Computed values

Compound, Symmetry, Case, Theory, Volume [Å³ per atom]
Ti5WNi4, P4/mmm, -, PBEsol, 13.6
CuSiP2, Ima2, -, r²SCAN, 17.6
Pd2AgCu2In, P-6m2, at 16 GPa, PBEsol, 13.6
Pt2PbGa2, P63/mmc, -, r²SCAN, 19.4